First-principles data

compound & space group & case & functional & result \\
\hline
orthorhombic potassium trisulfide & Cmc2$_{1}$ & - & PBEsol & longest center-to-vertex distance in the K coordination polyhedron 3.579 Å \\
monoclinic InKP$_{2}$S$_{7}$ & C2 & at p = 2 GPa & r2SCAN & longest center-to-vertex distance in the K coordination polyhedron 3.470 Å; relative volume change -8.370 % \\
orthorhombic Li$_{4}$K$_{2}$SbAs & Pmm2 & (001) biaxial strain, ε = +1.5% & r2SCAN & longest center-to-vertex distance in the K coordination polyhedron 3.807 Å; out-of-plane strain ε$_{⊥}$ for the (001) orientation -1.293 % \\
monoclinic KNaPuCl$_{6}$ (potassium sodium plutonium chloride) & Cm & (001) biaxial strain, ε = +3% & PBEsol & longest center-to-vertex distance in the K coordination polyhedron 3.194 Å; out-of-plane strain ε$_{⊥}$ for the (001) orientation -2.364 % \\
orthorhombic K$_{4}$Au$_{2}$PBi & Amm2 & -1% uniaxial deformation along [100] & HSE06 & longest center-to-vertex distance in the K coordination polyhedron 4.212 Å; mean lateral strain ε$_{lat}$ 0.264 % \\
KGaBr6 & P1 & -1% uniaxial strain along [001] & r2SCAN & longest center-to-vertex distance in the K coordination polyhedron 3.795 Å \\